| formula | case | functional | remark | mean travel of the anions relative to the cations [Å] | effective charge of an anion over its travel [e] |
|---|---|---|---|---|---|
| HfO2 in the polar orthorhombic phase (space group Pca2_1, No. 29) with uncompensated V_O on 3.12% of O sites | (111) film at -2% biaxial strain, Hf32O62 cell, uniform polarization reversal with oxygen crossing the cation planes, through Pbcm | r2SCAN+rVV10 | - | 0.654 | -2.05 |
| polar orthorhombic (Pca21) Hf0.5Zr0.5O2 with Ga on 12.5% of the cation sites and Ta on 12.5% of the cation sites | stress-free, one quasi-random Hf12Zr12Ga4Ta4O64 cell, uniform polarization reversal with oxygen crossing the cation planes, through Pbcm | r2SCAN+rVV10 | - | 0.814 | -2.03 |
| Sc/Ta co-substituted Pca2₁ HfO2 (Sc on 12.5% of cation sites, Ta on 12.5% of cation sites) | zero external stress, single Hf24Sc4Ta4O64 SQS cell, concerted ferroelectric switching via tetragonal geometry | r2SCAN+rVV10 | the tetragonal structure is distorted | 0.571 | -1.96 |
| Ga/Ta co-substituted Pca2₁ ZrO2 (Ga on 3.12% of cation sites, Ta on 3.12% of cation sites) | zero stress, one Zr30GaTaO64 SQS supercell, coherent switching, oxygen moving across the cation planes, Pbcm pathway | r2SCAN+rVV10 | - | 0.722 | -2.03 |
| polar o-ZrO2 with 3.12% of the cations replaced by Ti | zero external stress, single Zr31TiO64 SQS cell, concerted ferroelectric switching via tetragonal geometry | r2SCAN+rVV10 | - | 0.569 | -1.97 |
| polar orthorhombic (Pca21) Hf0.5Zr0.5O2 with Gd on 6.25% of the cation sites, Si on 3.12% of the cation sites and compensating vacancies on 1.56% of the O sites | stress-free, one quasi-random Zr15Hf14Gd2SiO63 cell, uniform polarization reversal with oxygen crossing the cation planes, through Pbcm | r2SCAN+rVV10 | - | 0.758 | -2.02 |
| polar orthorhombic (Pca21) ZrO2 with Ge on 9.38% of the cation sites | stress-free, one quasi-random Zr29Ge3O64 cell, uniform polarization reversal with the polar and spacer layers swapping roles | r2SCAN+rVV10 | the polar phase is strongly distorted | 0.393 | -1.95 |
| polar orthorhombic (Pca21) HfO2 with Lu on 12.5% of the cation sites and Ta on 12.5% of the cation sites | stress-free, one quasi-random Hf24Lu4Ta4O64 cell, uniform polarization reversal with the polar and spacer layers swapping roles | r2SCAN+rVV10 | - | 0.572 | -1.95 |